According to PET-OMat-S (machine-learned potential), hexagonal Au3Pd2In intermetallic (P-6m2) has an isotropic shear modulus μ (Hill approximation) of 22.53 GPa, a Hill-averaged Young's modulus of 63.62 GPa, a c11 of 127.1 GPa, a c12 of 104.2 GPa, a c13 of 113.9 GPa and a c33 of 209.4 GPa.

According to PET-OMat-S (machine-learned potential), hexagonal yttrium zinc arsenide YZnAs (P-6m2) has an isotropic shear modulus μ (Hill approximation) of 30.31 GPa, a Hill-averaged Young's modulus of 79.78 GPa, a c11 of 108.7 GPa, a c12 of 80.16 GPa, a c13 of 36.94 GPa and a c33 of 127.0 GPa.

At the MACE-MPA-0 (machine-learned potential) level, monoclinic K2SrCdNiS4 (Cm) shows an isotropic shear modulus μ (Hill approximation) of 10.28 GPa, a Hill-averaged Young's modulus of 26.20 GPa, a maximum zone-centre phonon frequency ω_max of the modelled cell of 271.9 1/cm, a mixing energy relative to K2SrCd2S4 and K2SrNi2S4 in the C2/m structure of 49.71 meV/atom, a polycrystalline Poisson's ratio ν (Hill average) of 0.275 and a polycrystalline P-wave velocity of 3.232 km/s.

At the PET-OMAD-S+D3(BJ) (machine-learned potential) level, KGaGeSe2S2 (C2) shows an isotropic shear modulus μ (Hill approximation) of 10.90 GPa, a Hill-averaged Young's modulus of 28.14 GPa, a maximum zone-centre phonon frequency ω_max of the modelled cell of 383.4 1/cm, a mixing energy relative to KGaGeS4 and KGaGeSe4 in the I-4 structure of 1.616 meV/atom, a polycrystalline Poisson's ratio ν (Hill average) of 0.291 and a polycrystalline P-wave velocity of 3.125 km/s.

At the HSE06 level, WInO4 (Cmmm) shows an isotropic shear modulus μ (Hill approximation) of 91.13 GPa, a Hill-averaged Young's modulus of 240.2 GPa, a polycrystalline Poisson's ratio ν (Hill average) of 0.318, a polycrystalline P-wave velocity of 6.373 km/s, a vt (polycrystal) of 3.293 km/s and a ΘD (elastic) of 480.2 K.

At the PET-MAD-S 1.6 (machine-learned potential) level, HfZrZnAg (P4mm) (remark: doubtful: it relaxed to a cell whose proportions differ from the given one's by over 8%) shows an isotropic shear modulus μ (Hill approximation) of 38.78 GPa, a Hill-averaged Young's modulus of 103.3 GPa, a c11 of 129.7 GPa, a c12 of 96.59 GPa, a c13 of 81.76 GPa and a c33 of 145.9 GPa.

At the PET-MAD-S 1.6 (machine-learned potential) level, trigonal scandium copper indium oxide ScCu3In2O6 (P-3m1) shows an isotropic shear modulus μ (Hill approximation) of 41.82 GPa, a Hill-averaged Young's modulus of 114.0 GPa, a c11 of 190.1 GPa, a c12 of 75.87 GPa, a c13 of 109.0 GPa and a c33 of 356.5 GPa.

According to PET-OMat-S (machine-learned potential), Ta2TiNb3 (R-3m) has an isotropic shear modulus μ (Hill approximation) of 43.12 GPa, a Hill-averaged Young's modulus of 119.1 GPa, a c11 of 242.9 GPa, a c12 of 156.8 GPa, a c13 of 116.1 GPa and a c33 of 245.9 GPa.

At the PET-OMAD-S+D3(BJ) (machine-learned potential) level, tetragonal cesium potassium telluride CsKTe (P4/nmm) shows an isotropic shear modulus μ (Hill approximation) of 6.44 GPa, a Hill-averaged Young's modulus of 16.98 GPa, a c11 of 23.50 GPa, a c12 of 9.31 GPa, a c13 of 12.18 GPa and a c33 of 26.45 GPa.

At the PET-OMAD-S (machine-learned potential) level, rhombohedral lead magnesium selenide Pb4MgSe5 (R-3m) shows an isotropic shear modulus μ (Hill approximation) of 23.10 GPa, a Hill-averaged Young's modulus of 60.12 GPa, a c11 of 76.12 GPa, a c12 of 31.08 GPa, a c13 of 41.87 GPa and a c33 of 73.51 GPa.

At the PET-OMAD-S (machine-learned potential) level, Zr2TiPt (P4/mmm) shows an isotropic shear modulus μ (Hill approximation) of 38.92 GPa, a Hill-averaged Young's modulus of 105.6 GPa, a c11 of 156.9 GPa, a c12 of 119.4 GPa, a c13 of 104.4 GPa and a c33 of 141.0 GPa.

At the r2SCAN level, GaB3P2Sb2 (Cmm2) shows an isotropic shear modulus μ (Hill approximation) of 82.63 GPa, a Hill-averaged Young's modulus of 196.8 GPa, a polycrystalline Poisson's ratio ν (Hill average) of 0.191, an empirical-model Hv of 12.48 GPa, a polycrystalline P-wave velocity of 6.567 km/s and a vt (polycrystal) of 4.059 km/s.